| Compound | Case | Theory | Remark | Bader charge of the reacting Al atom at the transition state [e] | Bader charge of the reacting Cl atom at the transition state [e] |
|---|---|---|---|---|---|
| non-crystalline Ta₂O₅ with 4.7 surface OH per nm² | reaction O-H* + O-AlCl2* → (O)2AlCl* + HCl (later ligand exchange; following O-H* + AlCl3 → O-AlCl2* + HCl; the grafted Al is bonded to one O and two OH of the surface), lateral cell area of 1.27 nm² | r2SCAN+rVV10 | one patch of a glass that a learned potential made | 2.55 | -0.50 |